Task: estimate the HSE06 result for tetragonal Pt2RhRu [P4/mmm].
Answer: calculated bandgap 0.0 eV

Q: What does PBEsol give for trigonal ordered Na0.5Li0.5BeP [P-3m1]?
A: The compression modulus is 55 GPa.

Q: What does WC give for L12 CrNi3 (-1% uniaxial strain along [001])?
A: The calculated bandgap is 0.0 eV.

Q: What does LDA give for trigonal Ge2In2Te5 [P-3m1] (remark: without LO-TO splitting)?
A: The highest optical phonon frequency at Γ is 189 cm-1.

Task: estimate the r2SCAN result for tetragonal BrCd2ClF4Na2 [I4mm].
Answer: density 3.866 g cm⁻³, mean NN distance 2.292 Å, unit-cell parameter a 5.731 Å, unit-cell edge length c 12.09 Å and mean Na-site bond distance (CN = 4) 2.360 Å

Q: What does PBEsol give for Co4Ni2AlIn5 [I4/mmm]?
A: The compression modulus is 154 GPa.

Q: What does r2SCAN+SOC give for monoclinic LuO4W [P2/c] (at 5 GPa)?
A: The atomic volume is 11 Å^3/atom.

Q: What does r2SCAN give for tetragonal FeGa5Hf [P4/mmm] (-1.2% uniaxial strain along [100]) (remark: without LO-TO splitting)?
A: The highest optical phonon frequency at Γ is 313 cm-1.

Task: estimate the HSE06 result for monoclinic Cd3GaIn2P3Se3 [Cm].
Answer: calculated bandgap 1.4 eV

Task: estimate the HSE06 result for tetragonal GeNbP [P4/nmm].
Answer: atomic volume 16 Å^3/atom

Task: estimate the PET-OMat-S (machine-learned potential) result for tetragonal ordered AgIn0.5Ga0.5Se2 [I-42m].
Answer: E_f -0.4 eV atom⁻¹

Q: What does HSE06 give for orthorhombic Ga2ScY [Amm2] (remark: without LO-TO splitting)?
A: The highest optical phonon frequency at Γ is 225 cm-1.

Q: What does DSH give for monoclinic ordered Al0.5In1.5GeS [C2]?
A: The calculated minimum direct band gap is 1.095 eV.

Q: What does PBEsol give for tetragonal Cs4F5Tl [I4]?
A: The atomic volume is 25 Å^3/atom.

Q: What does PBEsol give for In4GaAs2P3 [R3m]?
A: The E_f is -0.2 eV atom⁻¹.

Task: estimate the PET-OMAD-S (machine-learned potential) result for CsSrScI6 [P312].
Answer: compression modulus 9 GPa

Task: estimate the r2SCAN result for Cu5Ga [Cmmm] (+2% biaxial strain in the (001) plane) (remark: doubtful).
Answer: ΔE vs. the undeformed cell 4.426 meV atom⁻¹

Task: estimate the HSE06 result for orthorhombic AgBi2In2Pd [F222].
Answer: atomic volume 24 Å^3/atom

Task: estimate the PBEsol result for tetragonal GaTi3Zn2 [P4/mmm] (-1.5% biaxial strain in the (001) plane).
Answer: lowest ω_opt(Γ) (< 0 if imaginary) 106.9 cm-1

Task: estimate the PBEsol result for monoclinic BiO4Y [C2/c].
Answer: atomic volume 13 Å^3/atom

Task: estimate the HSE06 result for Rb2AsCl5 [I4mm].
Answer: calculated minimum direct band gap 4.362 eV

Task: estimate the PET-MAD-S 1.6 (machine-learned potential) result for Na2SrSnTe4 [I-42m] (remark: without LO-TO splitting).
Answer: highest optical phonon frequency at Γ 183 cm-1

Task: estimate the PBEsol result for orthorhombic Cu2GeHgSe2Te2 [Fmm2].
Answer: compression modulus 59 GPa

Q: What does PBEsol give for TiNbN [P4/nmm]?
A: The C33 is 377.8 GPa, the C44 is 75.01 GPa, the Hill-averaged Poisson ratio is 0.338, the polycrystalline longitudinal elastic wave velocity vl is 7.114 km/s, the transverse elastic wave velocity in the polycrystal is 3.518 km/s and the θD from elastic constants is 506.9 K.